With PBEsol, we obtain for a Cu dopant on a Ni site in Ba3CaNi [No. 166] (1 in 7) a DOS within ~0.4 eV of EF of 0.919 states/eV per atom.

With HSE06, we obtain for a Nb dopant on a Ta site in Sr3Ta2O7 [No. 139] (1 in 4) a DOS within ~0.4 eV of EF of 0.193 states/eV per atom.

With PBEsol, we obtain for Mg3Y3Hg3Tl2In [Imm2] a DOS within ~0.4 eV of EF of 0.327 states/eV per atom and a mixing energy relative to MgYHgTl and MgYHgIn in the F-43m structure of -0.196 meV atom⁻¹.

Calculations on the neutral Pt vacancy (site 2 of 5) in Pt7Ag5 [No. 25] (36-atom cell) with PBEsol yield a DOS within ~0.4 eV of EF of 0.730 states/eV per atom.